Computed values

amorphous InGaZnO4 of low density (5.53 g/cm³), O atom (bonded to 1 In, 1 Ga and 2 Zn at 1.87 to 2.21 Å), defect-free, quenched sample 4; LAK on r²SCAN geometries (remark: such values missed their lab check; a learned potential made the glass); ¹⁷O NMR quadrupolar coupling parameter C_Q -1.87 MHz